First-principles data

Calculations on TaGa (space group Cmmm) with DFT-r2SCAN yield an enthalpy of formation of -0.17 eV/atom.

With r2SCAN+rVV10, we obtain for Pnma Ni2Si(001) on F-43m LiAlGe(110) (remark: this method failed a lab check: work of separation) a work of separation of 2.33 J/m².

Calculations on Pa-3 PdAs2(110) on Fm-3m NaH(100) with r2SCAN+rVV10 with HSE06 band edges (remark: this method failed a lab check: a barrier's change between two metals on one substrate) yield an electron injection barrier of 2.98 eV and a hole injection barrier of 1.92 eV.

With HSE06 with spin–orbit coupling, we obtain for the InP/InAs₁₋ₓPₓ (x = 0.5) heterojunction, pseudomorphic on InP(001) a conduction band discontinuity ΔEc (positive if higher in the second layer) of -0.232 eV, a valence band discontinuity ΔEv (positive if higher in the first layer) of -0.318 eV, a calculated Eg(first layer) of 1.38 eV and a calculated Eg(second layer) of 0.834 eV.

Calculations on a film of hexagonal VB₂(101̄1) on trigonal CaMg₂Sb₂(0001) with r2SCAN+rVV10 (remark: this method failed a lab check: work of separation) yield a work of separation of 1.47 J/m².

With r2SCAN+rVV10 with HSE06 band edges, we obtain for CuAu(101) on La-ended La2SiO5(010) (X1 oxyorthosilicate structure) an electron injection barrier of 2.46 eV.

With r2SCAN+rVV10 with HSE06 band edges, we obtain for orthorhombic FeP₂(001)/hexagonal WSe₂(0001) a valence band discontinuity ΔEv (positive if higher in the film) of -0.176 eV and a conduction band discontinuity ΔEc (positive if higher in the film) of 0.0228 eV.

With r2SCAN+rVV10, we obtain for a film of cubic Co₂MnGe(100) on orthorhombic CaZrO₃(010) (remark: this method failed a lab check: work of separation) a work of separation of 2.20 J/m².

Calculations on a film of monoclinic BaO₂H₂(001) on tetragonal CuGaSe₂(101) with r2SCAN+rVV10 yield a work of separation of 0.557 J/m², a minimum interfacial distance of 1.94 Å and an interface dipole potential of -1.85 eV.

With r2SCAN+rVV10 with HSE06 band edges, we obtain for tetragonal ZrO₂(101)/monoclinic LuTaO₄(111̄) a valence band discontinuity ΔEv (positive if higher in the film) of -0.0782 eV and a conduction band discontinuity ΔEc (positive if higher in the film) of -0.0936 eV.

Calculations on a film of hexagonal TaGe₂(0001) on hexagonal Ta₃AlC₂(0001) with r2SCAN+rVV10 yield a work of separation of 4.67 J/m², a minimum interfacial distance of 2.59 Å and a ΔΦ (film relative to the substrate) of -0.772 eV.

With DFT-r2SCAN, we obtain for copper containing dissolved lithium at 650 kelvin a free energy of grain boundary segregation of -0.238 eV, a minimum segregation energy of -0.238 eV and a solute-induced volume change ΔV per solute atom of 0.374 Å³.

Calculations on orthorhombic Zn₂SnO₄(101) [spinel (111)]/orthorhombic AlGaN₂(010) [wurtzite (10-10)] with r2SCAN+rVV10 with HSE06 band edges yield a valence band discontinuity ΔEv (positive if higher in the film) of -1.04 eV and a conduction band discontinuity ΔEc (positive if higher in the film) of -2.61 eV.

Calculations on Immm Rb2PtS2(001) on F-43m AlAs(100), fit 2 with r2SCAN+rVV10 yield a work of separation of 0.449 J/m², a minimum interfacial distance of 3.28 Å and an interface dipole potential of -3.53 eV.

With DFT-r2SCAN, we obtain for a PtSi contact to AlSb(110) an interfacial energy γ of 0.230 J/m².

With r2SCAN+rVV10, we obtain for the Bi(0001)/rhombohedral trifluoride-structured AlF₃(112̄0) interface (remark: this method failed a lab check: a work of adhesion's change between two substrates) a work of separation of 0.230 J/m², a Wad (capped at 2γ_metal) of 0.229 J/m² and a wetting angle of 105 degrees.